When a small electron polaron in Ba2LaNbO6 (space group C2/m) is calculated with r2SCAN, the polaron self-trapping energy is 0.20 eV, the E_c − E_t is 1.08 eV and the strain energy of the distorted lattice is 0.88 eV.

When a small electron polaron in MgSiP2 (space group Pna2_1) is calculated with r2SCAN (remark: no self-trapped carrier was found), the polaron self-trapping energy is 0.00 eV.

When a small electron polaron in ScAl3C3 (space group P6_3/mmc) is calculated with r2SCAN (remark: no self-trapped carrier was found), the polaron self-trapping energy is 0.00 eV.

When a self-localized hole in CsSi(P2O7)F (space group P2_1) is calculated with r2SCAN, the polaron self-trapping energy is 0.99 eV, the energy level above the valence band maximum is 2.39 eV, the strain energy of the distorted lattice is 1.40 eV and the activation energy for hopping is 0.34 eV.